Computed values

Compound & Symmetry & Case & Theory & Computed band gap E_g [eV] \\
\hline
monoclinic B3 Co4 & C2/c & uniaxial strain ε = +1% along [001] & r²SCAN & 0.00 \\